DFT results

[r²SCAN] TlCuMnSe₂ (space group I4̄m2): electron density-of-states effective mass = 0.43 m₀, lightest principal electron mass = 0.30 m₀, maximum directional electron effective mass = 0.97 m₀, energy separation to the next conduction band at the CBM = 0.17 eV, DOS effective mass md* for holes = 2.43 m₀, minimum eigenvalue of the hole effective-mass tensor = 0.68 m₀
[r2SCAN+rVV10] CsTaSe₃ (space group Cmc2₁): enthalpy of formation = -1.18 eV/atom